[r²SCAN] La₃InO₆(0001) slab (space group R3̄) (remark: perhaps lowered by a distortion): surface energy = 1.03 J/m²